Q: What does GGA-PBEsol give for a trigonal Si₂CGe(112̄0) slab [P3m1] (3.4 Å thick film)?
A: The N(E) within ~0.2 eV of E_F is 0.112 states/eV per atom.

Task: estimate the GGA-PBE result for W on the Mo site (WMo) in orthorhombic FeMoAs₂ [Pmn2₁] (x_W = 25%).
Answer: N(E) within ~0.4 eV of E_F 0.685 states/eV per atom, spin polarization P close to the Fermi level -43.91 %, total spin moment m_s of the cell 8.103 μB and largest local spin magnetic moment μ_spin 1.960 μB